DFT results

| formula | space group | system | method | remark | result |
|---|---|---|---|---|---|
| beryllium telluride (BeTe) | #216 | uniaxial [001] strain of +1% | SCAN | - | strain energy per atom 0.525 meV atom⁻¹; uniaxial stress σ (positive in tension) 0.822 GPa |
| Y₄Te₃S₄ | #12 | under +2.4% shear between [100] and [010] | PET-MAD-S 1.6 (machine-learned potential) | - | strain energy per atom 1.180 meV atom⁻¹; shear stress τ 0.560 GPa |
| BN | F-43m | +2% uniaxial strain along [001] | non-SCC DFTB (tight binding) | - | strain energy per atom 4.830 meV atom⁻¹; uniaxial stress σ (positive in tension) 12.11 GPa |
| ThCdNAs | R-3m | +0.75% uniaxial strain along [11-20] | DFT (r2SCAN) | - | strain energy per atom 0.454 meV atom⁻¹; uniaxial stress σ (positive in tension) 0.921 GPa |
| rutile germanium(IV) oxide | #136 | under biaxial strain of -1.5% in the (110) plane | DFT-PBEsol | - | strain energy per atom 8.972 meV atom⁻¹; average in-plane normal stress (+ tensile, − compressive) -10.50 GPa |
| NKN (KNaNb₂O₆) | #6 | under biaxial strain of -0.75% in the (001) plane | SevenNet-0 (machine-learned potential) | doubtful | strain energy per atom 0.780 meV atom⁻¹; average in-plane normal stress (+ tensile, − compressive) -1.044 GPa |
| ZrTiSe₄ | #10 | under biaxial strain of +1.5% in the (100) plane | rVV10 | - | strain energy per atom 3.807 meV atom⁻¹; average in-plane normal stress (+ tensile, − compressive) 1.699 GPa |
| Hg₂Zn₃S₂Te₃ | #160 | under biaxial strain of +0.5% in the (101̄0) plane | r2SCAN+rVV10 | - | strain energy per atom 0.327 meV atom⁻¹; average in-plane normal stress (+ tensile, − compressive) 0.403 GPa |
| Sb₂ScAlO₆ | #160 | under +0.75% shear between [11̄00] and [0001] | PET-MAD-S 1.6 (machine-learned potential) | - | strain energy per atom 0.034 meV atom⁻¹; shear stress τ 0.148 GPa |
| GeSi₂ | #119 | uniaxial [001] strain of +2.4%, laterally clamped | DFT (r2SCAN) | - | strain energy per atom 5.534 meV atom⁻¹; uniaxial stress σ (positive in tension) 3.638 GPa |
| wolframite-type scandium orthotantalate | #13 | uniaxial [010] strain of -2% | DFT-PBEsol | - | strain energy per atom 2.417 meV atom⁻¹; uniaxial stress σ (positive in tension) -3.349 GPa |
| Na₂TlNbO₄ | #121 | -3% (001) biaxial strain, out-of-plane dimension fixed | DFT-PBEsol | - | strain energy per atom 12.76 meV atom⁻¹; average in-plane normal stress (+ tensile, − compressive) -4.549 GPa |
| Cd₃PBrI₂ | #6 | uniaxial [010] strain of -1.5% | CHGNet 0.3.0 (machine-learned potential) | - | strain energy per atom 0.151 meV atom⁻¹; uniaxial stress σ (positive in tension) -0.121 GPa |
| hafnium triselenide (HfSe₃) | #11 | under biaxial strain of -0.5% in the (001) plane | r2SCAN+D3(BJ) | - | strain energy per atom 0.506 meV atom⁻¹; average in-plane normal stress (+ tensile, − compressive) -0.690 GPa |
| In₄NP₃ | #160 | +3% (0001) biaxial strain, out-of-plane dimension fixed | HSEsol | - | strain energy per atom 22.49 meV atom⁻¹; average in-plane normal stress (+ tensile, − compressive) 5.016 GPa |
| columbite-type tin(IV) oxide | - | under +3.6% shear between [010] and [100] | rev-vdW-DF2 | - | strain energy per atom 5.086 meV atom⁻¹; shear stress τ 3.597 GPa |